* rhombohedral Y8Sb3PTe4 (space group R-3m, no. 166): PBEsol density of states within about 0.4 eV of the Fermi level 0.388 states/eV per atom
* In8GaSn6 (space group R-3): HSE06 density of states within about 0.4 eV of the Fermi level 0.403 states/eV per atom
* hexagonal Sc8Te (space group P-62m, no. 189), neutral Sc monovacancy (13-fold site), cell size N_atoms = 27: PBEsol density of states within about 0.4 eV of the Fermi level 1.283 states/eV per atom
* tetragonal PdIn6 (space group P4/mmm, no. 123), neutral interstitial In, cell size N_atoms = 28: PBEsol density of states within about 0.4 eV of the Fermi level 0.447 states/eV per atom
* hexagonal V4AgGaC2 (space group P-6m2, no. 187), substitutional N on the C site, on 1 of 8 sublattice sites: LDA density of states within about 0.4 eV of the Fermi level 0.610 states/eV per atom
* Pt7Cu (space group Fm-3m): LDA density of states within about 0.4 eV of the Fermi level 1.182 states/eV per atom
* RuTlOCl4, sheet: rMS-RPBEl density of states within about 0.4 eV of the Fermi level 0.429 states/eV per atom
* La2PdAu3Ge4 (space group P4mm): HSE06 density of states within about 0.4 eV of the Fermi level 0.320 states/eV per atom
* Ir7NiSnGe3 (space group Cm): N12 density of states within about 0.4 eV of the Fermi level 0.645 states/eV per atom
* tetragonal NiCu2Al4 (space group I4/mmm, no. 139), neutral Al-on-Ni antisite, cell size N_atoms = 28: PBEsol density of states within about 0.4 eV of the Fermi level 0.267 states/eV per atom
* ScTiCu4Al2 (space group P4/mmm), neutral Sc vacancy, 32-atom cell: PBEsol density of states within about 0.4 eV of the Fermi level 0.425 states/eV per atom
* orthorhombic CoNi3Cu2Al6 (space group Amm2, no. 38): LDA density of states within about 0.4 eV of the Fermi level 0.388 states/eV per atom
* tetragonal Y4RuPt3 (space group P4/mmm, no. 123), neutral Pt monovacancy (site 1 of 2), cell size N_atoms = 32: r²SCAN density of states within about 0.4 eV of the Fermi level 0.449 states/eV per atom
* cubic Mo3Ni (space group Pm-3n, no. 223), substitutional Pb on the Mo site, on 1 of 24 sublattice sites: r²SCAN density of states within about 0.4 eV of the Fermi level 0.987 states/eV per atom
* orthorhombic Ti5VGa6 (space group Immm, no. 71), neutral Ga-on-Ti antisite (site 2 of 3), cell size N_atoms = 36: PBEsol density of states within about 0.4 eV of the Fermi level 0.655 states/eV per atom
* TiV7 (space group R-3m), Mo substituting for Ti, 1 in 4: r²SCAN density of states within about 0.4 eV of the Fermi level 1.521 states/eV per atom
* cubic V4AlSe8 (space group F-43m, no. 216): HSE06 density of states within about 0.4 eV of the Fermi level 0.219 states/eV per atom, spin polarisation near the Fermi level 60.09 %, largest spin moment on one atom 1.493 μB
* tetragonal AlNi6Cu (space group P4/mmm, no. 123): HSE06 density of states within about 0.4 eV of the Fermi level 0.394 states/eV per atom, spin polarisation near the Fermi level -48.43 %, largest spin moment on one atom 0.686 μB
* cubic V4Mn3Mo (space group Im-3m, no. 229): rMS-RPBEl (remark: doubtful) density of states within about 0.4 eV of the Fermi level 0.545 states/eV per atom, spin polarisation near the Fermi level -16.89 %, largest spin moment on one atom 2.240 μB
* monoclinic TiV4Cr (space group C2/m, no. 12), neutral C interstitial, cell size N_atoms = 24: HSE06 density of states within about 0.4 eV of the Fermi level 0.948 states/eV per atom
* L12 VPd3, substitutional Ce on the vanadium site, on 1 of 8 sublattice sites: HISS density of states within about 0.4 eV of the Fermi level 0.367 states/eV per atom, spin polarisation near the Fermi level 8.51 %, net spin moment of the cell 15.54 μB, largest spin moment on one atom 2.351 μB
* hexagonal W4MoN5 (space group P-6m2, no. 187), substitutional Bi on the W site (site 1 of 2), on 1 of 16 sublattice sites: r²SCAN density of states within about 0.4 eV of the Fermi level 0.341 states/eV per atom
* rhombohedral MoRuCoSi3 (space group R3m, no. 160), substitutional W on the Mo site (4-fold site), on 1 of 6 sublattice sites: mBEEF density of states within about 0.4 eV of the Fermi level 0.337 states/eV per atom
* monoclinic Sn3Ge6Si (space group Cm, no. 8), substitutional Al on the Ge site (site 2 of 6), on 1 of 18 sublattice sites: TPSS density of states within about 0.4 eV of the Fermi level 0.152 states/eV per atom